Calculated properties

Na2SeO4 (Fddd), (010) surface, 10.4 Å film by vdW-DF-cx (remark: doubtful: it includes the strain energy of another functional's geometry) -> surface energy σ 0.56 J/m2
MgHfN2 (No. 122), (110)-oriented surface, 8.6 Å thick layer by DFT (PBEsol) (remark: doubtful: it includes the strain energy of another functional's geometry) -> surface energy σ 1.89 J/m2